Calculated properties

Within DFT-PBEsol, LiTiRuSb (F-43m) is found to have an electron effective mass of 0.83 mₑ.
Within SOGGA, BaFe2C2 (I4/mmm) (-3% biaxial strain in the (001) plane) (remark: without LO-TO splitting) is found to have a highest Γ-point phonon frequency of 660 cm⁻¹.
Within DFT-r2SCAN, HfSe (P-6m2) is found to have a bulk modulus K of 139 GPa.
Within LDA (VWN), Zn<sub>4</sub>NiAu (P4/mmm) is found to have a density of states within about 0.2 eV of the Fermi energy of 0.297 states/eV per atom.